Sr2CaMoO6 in Fm-3m, at 3 gigapascals; DFT (PBE); conduction-band effective mass 0.86 m_e
BaAlGaO3F2 in P-62c; PBE+D4; conduction-band effective mass 0.41 m_e
beta-Si3N4 in P63/m, biaxial ε_∥ = +2%, (11-20) plane; GFN1-xTB (tight binding); conduction-band effective mass 1.37 m_e; vs experimental value: Si3N4 (amorphous): electron mass = 0.5 m_e (film, approximate value)
ordered AlSe0.5S0.5, freestanding sheet, biaxial in-plane strain ε = +3%; r2SCAN+D4 (remark: doubtful); conduction-band effective mass 0.48 m_e